Calculations on the 180° polarization domain wall on the (010) plane of orthorhombic HfO2 (space group No. 29, Pca2_1) (tetragonal pattern retained, polar layers in registry, -1% biaxial strain perpendicular to the polar axis) with LDA on r2SCAN+rVV10 geometries (remark: not checked against measurements) yield a domain wall formation energy per unit area of 479.1 mJ/m² and a wall-migration barrier for the entire wall advancing one step, each O staying in its own cation tetrahedron of 41.7 mJ/m². Calculations on the 180° DW on (11-20) in wurtzite-type Al0.750Mg0.125Zr0.125N (armchair 180° wall, one random site decoration, 240 sites) with LDA on r2SCAN+rVV10 geometries (remark: not checked against measurements) yield a domain wall formation energy per unit area of 258 mJ/m² and a mean energy barrier for one-step propagation of a planar domain wall of 179 mJ/m². With r2SCAN+rVV10, we obtain for the 180° DW on (11-20) in wurtzite-type Zn0.917Ca0.083O (armchair 180° wall, one random site decoration, 240 sites) (remark: not checked against measurements) a domain wall formation energy per unit area of 188 mJ/m² and a mean energy barrier for one-step propagation of a planar domain wall of 114 mJ/m². With LDA on r2SCAN+rVV10 geometries, we obtain for the 180° domain wall on (10-10) in wurtzite Ga0.667Y0.333N (the zigzag inversion boundary IDB*, one random arrangement of 216 sites) (remark: not checked against measurements) a domain wall formation energy per unit area of 169 mJ/m² and a mean energy barrier for one-step propagation of a planar domain wall of 312 mJ/m². Calculations on the 180° domain wall on (100) in polar orthorhombic (Pca21) ZrO2 (with the tetragonal pattern kept and the polar layers shifted by half a cell, strained across the polar axis by -1.5% along a and 0% along b) with r2SCAN meta-GGA (remark: not checked against measurements) yield a domain wall formation energy per unit area of 350.9 mJ/m² and a difference in polarization between the two sides of the wall, O staying in its cation tetrahedron of 108.4 μC/cm². Calculations on the 180° DW on (11-20) in wurtzite-type GaN (a-plane (armchair) inversion domain boundary, +5% basal-plane biaxial strain) with LDA on r2SCAN+rVV10 geometries (remark: not checked against measurements) yield a domain wall formation energy per unit area of 291 mJ/m² and a barrier to domain-wall propagation by one step, whole wall moving together of 227.0 mJ/m². Calculations on the 180° polarization domain wall on the (100) plane of orthorhombic Hf0.75Zr0.25O2 (space group No. 29, Pca2_1) (with the tetragonal pattern reversed and the polar layers in register, cations ordered with one Zr in each 12-atom cell) with DFT (PBEsol) (remark: not checked against measurements) yield a domain wall formation energy per unit area of 248.5 mJ/m², a barrier per unit wall area for the whole wall to advance one step, oxygen through the cation plane of 46.8 mJ/m² and a polarization difference across the wall, with oxygen crossing the cation plane of 134.7 μC/cm². Calculations on the 180° domain wall on (10-10) in wurtzite Al0.574Zn0.213Hf0.213N (the zigzag inversion boundary IDB*, one random arrangement of 216 sites) with HSE06 on r2SCAN+rVV10 geometries (remark: not checked against measurements) yield a domain wall formation energy per unit area of 192 mJ/m² and a mean energy barrier for one-step propagation of a planar domain wall of 280 mJ/m². With HSE06 on r2SCAN+rVV10 geometries, we obtain for the 180° DW on (21-30) in wurtzite-type ZnO (IDB*-type boundary kinked every 2½ cells, advancing by displacement of its kinks, biaxially strained by +5% in the plane normal to the polar axis) (remark: not checked against measurements) a domain wall formation energy per unit area of 118.2 mJ/m² and a barrier to domain-wall propagation by one step, whole wall moving together of 37.1 mJ/m². With r2SCAN+rVV10, we obtain for tetragonal PbTiO3 with a 180° domain wall parallel to (100) (held at its room-temperature lattice) (remark: not checked against measurements) a domain wall formation energy per unit area of 187.8 mJ/m², a barrier to domain-wall propagation by one step, whole wall moving together of 94.4 mJ/m², a polarisation difference between the two domains separated by the wall of 183.5 μC/cm², an excess length normal to the domain wall of -1 pm and a largest Bloch-like polar displacement in the wall of 0.240 Å. Calculations on tetragonal KNbO3 with a 180° domain wall parallel to (100) (ε11 = ε22 = -1%, P ∥ x3) with r2SCAN meta-GGA (remark: not checked against measurements) yield a domain wall formation energy per unit area of 19.6 mJ/m² and a polarisation difference between the two domains separated by the wall of 99.1 μC/cm². Calculations on the 180° polarization domain wall on the (010) plane of orthorhombic Hf0.875Ti0.125O2 (space group No. 29, Pca2_1) (tetragonal pattern flipped at the wall, polar layers unshifted, local structure as in the Pbca phase, one random solid-solution snapshot, N = 168 sites) with HSE06 on r2SCAN+rVV10 geometries (remark: not checked against measurements) yield a domain wall formation energy per unit area of 2 mJ/m² and a mean barrier for the wall to move one step, held flat (with oxygen crossing the cation plane) of 251 mJ/m².